- bare ruthenium (0001) substrate, band of the umbrella of CH3 bonded to N (mixed with the antisymmetric deformation of CH3 bonded to N; 2 modes per cell) at the reacting site before the step NMe2* → MeN=CH2* + H* (earlier: NMe2 is adsorbed alone), A_cell = 1.0 nm²: PBEsol (remark: such values missed their lab check in r2SCAN+rVV10) mean harmonic wavenumber weighted by IR intensity 1386 cm⁻¹
- amorphous oxide of Ga and Zn in the atomic ratio 2:1, O atom (bonded to 2 Ga and 2 Zn; 2.91 Å from the defect) (the higher in coupling of 2 such) at an O vacancy holding one H (charge +1; as H on metal; the missing O was bonded to 3 Ga; nearest metals Ga at 1.6 Å, Ga at 2.7 Å, Ga at 3.2 Å, Ga at 3.4 Å and Zn at 3.4 Å): r2SCAN (remark: such values missed their lab check; a learned potential made the glass) ¹⁷O quadrupolar coupling constant C_Q 2.35 MHz, electric field gradient asymmetry parameter 0.28